Simulation summary

r2SCAN meta-GGA run on tetragonal HgMg2Se5Zn2 in I-4m2 finished: formation energy from the elements = -0.96 eV atom⁻¹
r2SCAN meta-GGA run on tetragonal GeIn4Nd3 in I4/mcm finished: formation energy from the elements = -0.71 eV atom⁻¹
r2SCAN meta-GGA run on tetragonal GaSiTa4 in P4/mcc finished: formation energy from the elements = -0.47 eV atom⁻¹
r2SCAN+rVV10 run on In2As2Te5 in P-3m1 finished: formation energy from the elements = -0.14 eV atom⁻¹
r2SCAN meta-GGA run on cubic Mn3Ta in Fm-3m finished: formation energy from the elements = 0.07 eV atom⁻¹
r2SCAN meta-GGA run on La3Cu2Ge4 in C2/m finished: formation energy from the elements = -0.82 eV atom⁻¹
r2SCAN+U run on brannerite-type CuO6V2 in C2/m finished: formation energy from the elements = -1.99 eV atom⁻¹
HSE06+D3 run on triclinic Br2PdTe in P-1 finished: formation energy from the elements = -0.41 eV atom⁻¹